Computed values

## AgCuGa2 [#139]
r2SCAN results
formation energy: 0.1 eV/atom

## ZrPtPdMg [F-43m]
rSCAN results
formation energy: -0.9 eV/atom

## Sr2Ca2Mg2Sb3As [Cm]
HSE06 results
formation energy: -1.1 eV/atom

## ZnAlBiS [#160]
PET-OMAD-S (machine-learned potential) results
formation energy: -0.3 eV/atom

## Cs2SI3ClBr2 [#42]
r2SCAN results
formation energy: -1.0 eV/atom

## Cs2RbIr3S6 [#8]
r2SCAN+SOC results
remark: doubtful: it includes the strain energy of another functional's geometry
formation energy: -0.8 eV/atom

## MgSnF6 [R-3]
PET-MAD-S 1.6 (machine-learned potential) results
formation energy: -3.2 eV/atom

## Ti3TaIn2 [#164]
rev-vdW-DF2 results
remark: doubtful: it includes the strain energy of another functional's geometry
formation energy: -0.1 eV/atom

## HfZr2SiO8 [#121]
SevenNet-0 (machine-learned potential) results
formation energy: -3.2 eV/atom

## V2CN [Amm2]
LDA results
remark: doubtful: it includes the strain energy of another functional's geometry
formation energy: -0.8 eV/atom

## SnCd5S2Te4 [Cm]
r2SCAN results
formation energy: -0.5 eV/atom

## Co5As [#65]
MACE-MPA-0 (machine-learned potential) results
formation energy: 0.0 eV/atom

## NiSi (nickel monosilicide) [#129]
SCAN results
remark: doubtful: it includes the strain energy of another functional's geometry
formation energy: -0.4 eV/atom
observed: NiSi (Pnma): formation enthalpy = -89.9 kJ/mol (298 K)

## Y3InO [#221]
PBEsol results
formation energy: -1.5 eV/atom

## ScGaN2 [#8]
HSE06 results
formation energy: -1.1 eV/atom

## Sn2GeSi [#25]
SevenNet-0 (machine-learned potential) results
remark: doubtful: it relaxed to a cell whose proportions differ from the given one's by over 8%
formation energy: 0.1 eV/atom